Simulation summary

| Compound | Theory | net magnetization [μ_B/atom] | measured |
|---|---|---|---|
| Heusler InMnCu₂ | r²SCAN | 1.00 | saturation moment per atom 1 μB |